Calculated properties

According to r2SCAN+rVV10, the reaction [C7H17NO2Si]H* + Hf(NMe2)4 → [C7H17NO2Si]Hf(NMe2)3* + HNMe2 (Hf(NMe2)4 = tetrakis(dimethylamido)hafnium) at a full inhibitor layer of (3-aminopropyl)triethoxysilane (bound by APTES + H* → SiC7H18NO2* + C2H6O; 1.7 per nm²), less one molecule per cell, on amorphous HfO2 with 6.7 OH per nm² (1.19 nm² cell) (remark: not checked against measurements; one patch of a glass that a learned potential made; the reference layer relaxed to a lower form) has a ΔETS (vs. separated reactants) of 0.24 eV, a reaction barrier from the adsorbed state of 1.70 eV, an adsorbed-product state energy with respect to the isolated reactants of -0.65 eV and a reaction energy including product desorption, relative to the separated reactants of -0.08 eV.